Simulation summary

| Compound | Space group | System | Theory | Remark | Result |
|---|---|---|---|---|---|
| zinc-blende GaAs | - | B_Ga-Ga_As pair, lowest-energy configuration for each charge state | HSE | the spin is unsure | lowest eigenvalue of the elastic dipole tensor in charge state 0 (positive for lattice expansion) -10.5 eV; second-largest principal component of the elastic dipole tensor for charge state 0 (positive if the defect expands the lattice) -4.6 eV; P1 in the 0 charge state (elastic dipole principal values ordered P1 ≥ P2 ≥ P3, positive for dilatation of the crystal) -2.4 eV |
| tetragonal TiAl | P4/mmm | bound Cl–vacancy pair, with the vacancy on the Ti site,, Cl with 4 Ti and 4 Al neighbors, one Al leaving its site to form the antisite Al_Ti, incl. vacancy formation, μ_Cl from HCl consumed and H2 released, μ_Ti from pure Ti | PBEsol on rescaled r²SCAN geometries | not checked against measurements; run without spin, though r2SCAN would give the crystal moments | E_sol (no ZPE) 2.00 eV; dissolution energy with r2SCAN zero-point correction 2.00 eV |